RuTiSrBaO₆ [F4̄3m, cubic], uniaxial strain ε = +3% along [111] / r²SCAN / lattice parameter a: 7.956 Å / calculated density: 6.203 g/cc / mean nearest-neighbour distance: 2.140 Å / minimum first-shell distance around Ti: 1.978 Å / longest center-to-vertex distance in the Ti coordination polyhedron: 1.978 Å / mean lateral strain ε_lat: -0.768 %
SnLu₂O [P4/nmm, tetragonal], uniaxial strain ε = +1.5% along [110] / r²SCAN / lattice parameter a: 4.426 Å / unit-cell edge length c: 8.525 Å / calculated density: 9.639 g/cc / mean nearest-neighbour distance: 2.470 Å / minimum first-shell distance around O: 2.235 Å / longest center-to-vertex distance in the O coordination polyhedron: 2.293 Å
PbIn₄Ge₃Te₄ [Pm, monoclinic], +1.5% biaxial strain parallel to (001) / r²SCAN+D3(BJ) / lattice parameter a: 7.553 Å / cell length b: 4.355 Å / unit-cell edge length c: 12.47 Å / calculated density: 5.766 g/cc / mean nearest-neighbour distance: 2.700 Å / minimum first-shell distance around Ge: 2.494 Å
Ti₅VC₆ [C2/m, monoclinic], +0.75% biaxial strain parallel to (100) / r²SCAN / lattice parameter a: 5.250 Å / cell length b: 9.190 Å / unit-cell edge length c: 5.305 Å / calculated density: 4.992 g/cc / mean nearest-neighbour distance: 2.140 Å / minimum first-shell distance around C: 2.128 Å
C₁₆H₄F₆P₂Se₂ [P1̄, triclinic], at p = 3 GPa / HSE06+D3 / lattice parameter a: 3.665 Å / cell length b: 5.904 Å / unit-cell edge length c: 15.81 Å / calculated density: 2.607 g/cc / mean nearest-neighbour distance: 1.343 Å / minimum first-shell distance around C: 1.077 Å
Sn3Zn2SeTe4 [R3m] / GGA-PBEsol / lattice parameter a: 4.214 Å / unit-cell edge length c: 51.75 Å / calculated density: 6.736 g/cc / mean nearest-neighbour distance: 2.948 Å
Cu2CdGeSe2Te2 [Fmm2] / r²SCAN / lattice parameter a: 8.449 Å / cell length b: 8.494 Å / unit-cell edge length c: 11.52 Å / calculated density: 5.828 g/cc / mean nearest-neighbour distance: 2.500 Å / minimum first-shell distance around Te: 2.555 Å
K₂Fr₄ICl₅ [P3̄m1, trigonal], at p = 6 GPa / HSE / lattice parameter a: 4.390 Å / unit-cell edge length c: 24.19 Å / calculated density: 5.242 g/cc / mean nearest-neighbour distance: 3.191 Å / minimum first-shell distance around Fr: 3.306 Å / longest center-to-vertex distance in the Fr coordination polyhedron: 3.310 Å
Mo₆WNb [P4/mmm, tetragonal] / r²SCAN / lattice parameter a: 4.484 Å / unit-cell edge length c: 6.355 Å / calculated density: 11.08 g/cc / mean nearest-neighbour distance: 2.744 Å
La₄Ge₂SSe [Cmmm, orthorhombic] / r²SCAN / lattice parameter a: 8.698 Å / cell length b: 12.26 Å / unit-cell edge length c: 4.347 Å / calculated density: 5.820 g/cc / mean nearest-neighbour distance: 3.051 Å / minimum first-shell distance around La: 3.036 Å
Zn₄Cd₄Se₇Te [Pmm2, orthorhombic] / HSE / lattice parameter a: 4.217 Å / cell length b: 8.406 Å / unit-cell edge length c: 12.03 Å / calculated density: 5.421 g/cc / mean nearest-neighbour distance: 2.539 Å / minimum first-shell distance around Te: 2.614 Å
BiSb3S2Se2Te2 [Cm] / r²SCAN+D3(BJ) / lattice parameter a: 19.81 Å / cell length b: 4.094 Å / unit-cell edge length c: 7.089 Å / calculated density: 6.109 g/cc / mean nearest-neighbour distance: 2.833 Å / lattice parameter β (conventional cell): 96.11 degrees